Simulation summary

Crystal & Symmetry & System & Theory & Remark & Result & experimental value \\
\hline
CsYbI3 & Pnma & - & DFT (r2SCAN) & - & V/N 45.8 Å^3/atom & - \\
Y2PtGa2 & C2/m & - & DFT (r2SCAN) & - & lattice parameter along the a axis 10.61 Å; lattice parameter b 4.306 Å; c-axis lattice parameter 10.48 Å; density 7.968 g/cc; mean nearest-neighbor separation 2.748 Å; conventional unit cell angle β 117.0 deg & - \\
NbOBr2 & C2 & sheet, 2 layers & HSE06+D3 & - & cleavage energy 0.18 J m-2 & - \\
tetragonal Cu2GaGeLa & P4/nmm & - & DFT-LDA & - & average DOS within approximately ±0.4 eV of the Fermi level 0.447 states/eV per atom & - \\
rhombohedral CrCsTe2 & R-3m & (11-20) surface, thickness t = 8.3 Å & MS0 & - & computed energy gap 0.44 eV & - \\
Ti4Co5Cu & P4/mmm & (110) surface, 8.4 Å film & DFT (r2SCAN) & - & computed energy gap 0.00 eV & - \\
monoclinic Pt2Te3 & C2/m & Ga on the Pt site (GaPt) (next to 3 Pt and 3 Te), site fraction 1/12 & DFT (r2SCAN) & - & average DOS within approximately ±0.4 eV of the Fermi level 0.337 states/eV per atom & - \\
triclinic F3GaRb & P1 & - & hybrid DFT (HSE06) & - & lattice parameter along the a axis 4.658 Å; lattice parameter b 6.870 Å; c-axis lattice parameter 7.031 Å & - \\
tetragonal ClNU & P4/nmm & - & DFT (PBEsol) & - & magnetization M 0.67 μ_B/atom & - \\
monoclinic ordered PtS1.5Se0.5 & C2/m & free-standing 2D crystal, layer count 1 & DFT-LDA & doubtful & electron effective mass 0.35 m₀ & - \\
PdCuSn2 & P-3m1 & - & DFT (r2SCAN) & - & average DOS within approximately ±0.2 eV of the Fermi level 0.316 states/eV per atom; average vF 10.64 10⁵ m/s & - \\
orthorhombic CoC4N2H4Cl2 & Cmmm & free-standing 2D crystal, 2 monolayers & HISS & - & computed energy gap 3.29 eV & - \\
Ag3Cu2 & I4/mmm & Li substituting for Cu, 1 in 10 & DFT (r2SCAN) & - & energy of substitution -0.37 eV & - \\
orthorhombic ordered Sn0.2Ge0.6Si0.2 & Imm2 & neutral missing Si atom (VSi) (site 1 of 2), supercell of 30 atoms & DFT (PBEsol) & - & average DOS within approximately ±0.4 eV of the Fermi level 0.233 states/eV per atom & - \\
monoclinic AgSrTe3V & P21/m & (100) surface, thickness t = 7.6 Å & hybrid DFT (HSE06) & - & computed energy gap 0.85 eV & - \\
Ga4AlAs5 & I-4m2 & - & HSE06@PBE & - & computed largest energy gap near the Fermi level 1.456 eV; computed ε(lowest unoccupied) − ε(highest occupied) 1.456 eV & Al0.2Ga0.8As (alloy, F-43m): band gap = 1.7 eV (film, host layers of quantum well solar cell) \\
ordered Hg0.75Zn0.25S & - & film with its surfaces parallel to the (010) planes, thickness: approx. 8 Å, indexing: ordered cell, substitution: Te for outermost S & DFT-LDA & - & E_vac − E_VBM 5.05 eV & - \\
cubic Ca6Mg2N & Fm-3m & (111) surface, thickness t = 5.9 Å & DFT (PBEsol) & - & work function Φ 3.28 eV & - \\
trigonal BiPt2Te3 & P-3m1 & Sn on the Bi site (SnBi), site fraction 1/6 & mBEEF & doubtful: it includes the strain energy of another functional's geometry & energy of substitution -0.16 eV & - \\
orthorhombic PdPtS4 & Fdd2 & - & vdW-DF3-opt1 & doubtful: it includes the strain energy of another functional's geometry & formation energy from the elements -0.32 eV/atom & - \\
hexagonal AmCO5Rb & P63/mmc & neutral missing C atom (VC), supercell of 48 atoms & DFT (r2SCAN) & - & total magnetic moment per cell 20 Bohr magnetons; maximum site-projected spin moment 4.289 Bohr magnetons & - \\
tetragonal Gd2Mo3O12 & - & N on the O site (NO) (site 3 of 4), site fraction 1/24 & hybrid DFT (HSE06) & - & computed largest energy gap near the Fermi level 2.139 eV; computed ε(lowest unoccupied) − ε(highest occupied) 2.123 eV; total magnetic moment per cell 29 Bohr magnetons; maximum site-projected spin moment 6.928 Bohr magnetons & - \\
tetragonal SSiY2 & I41/amd & Cl on the S site (ClS), doped with 25% chlorine & DFT-LDA & - & average DOS within approximately ±0.4 eV of the Fermi level 0.219 states/eV per atom & - \\
orthorhombic AlNi3 & Pmmn & (100) surface, thickness t = 6.1 Å & MS-PBEl & - & average DOS within approximately ±0.2 eV of the Fermi level 1.412 states/eV per atom & - \\